[GAM] Y2FeC (Immm), spins alternating (110) planes: atomic volume = 21 Å3/atom
[MACE-MPA-0 (machine-learned potential)] tetragonal FeCu2Al4 (I4/mmm, #139): atomic volume = 14 Å3/atom